Computed values

VNb₂TaN₄ [Pmm2, orthorhombic]
functional: PET-OMAD-S (machine-learned potential)
VRH shear modulus G: 203.9 GPa
E_Hill: 500.0 GPa
Poisson's ratio (Hill): 0.226
polycrystalline longitudinal elastic wave velocity vl: 7.704 km s⁻¹
polycrystalline shear wave velocity: 4.584 km s⁻¹
Debye temperature ΘD from the average sound velocity: 698.3 K